Computed values

Compound & Symmetry & Case & Theory & Remark & E_surf [J m⁻²] \\
\hline
IrNi3Sc2 & R-3m & (11-26) slab, spin-paired calculation & DFT-r2SCAN & - & 2.16 \\
Fe7Ir & Im-3m & (411) surface & DFT-r2SCAN & - & 2.65 \\
Ga4SnSb2Te & I-42m & (112) surface & r²SCAN+rVV10 & may be polar & 0.73 \\
defect chalcopyrite Al2ZnTe4 & - & (110) slab & DFT-r2SCAN & may be polar & 0.49 \\
Nb7Ga24Bi & P4/mmm & (001) surface & DFT-r2SCAN & - & 0.96 \\
MoV7 & R-3m & (01-12) slab & DFT-r2SCAN & - & 2.53 \\
MoDy2O6 & C2/c & (42-1) slab & DFT-r2SCAN & - & 0.89 \\
InBiTe2 & R-3m & (10-14) slab & r²SCAN+rVV10 & - & 0.36 \\
Sc5Te4Se & C2/m & (31-2) slab & DFT-r2SCAN & - & 0.46 \\
In8Ra8O19 & Cm & (11-1) slab & DFT-r2SCAN & - & 0.91 \\
BaGaAlS4 & P4/nbm & (310) surface & r²SCAN+rVV10 & - & 0.53 \\
Ba8Sr7CaBi8In8O48 & P1 & (-111) surface & DFT-r2SCAN & may be polar & 1.17 \\